First-principles data

compound	space group	method	remark	energy of mixing ΔE_mix (reference states: LiZnP and LiZnAs, both in space group F4̄3m) [meV atom⁻¹]
As1 Li2 P1 Zn2	P4̄m2	MACE-MPA-0 (machine-learned potential)	-	1.810
As3 Li4 P1 Zn4	P4̄3m	HSE06	doubtful: it includes the strain energy of another functional's geometry	3.343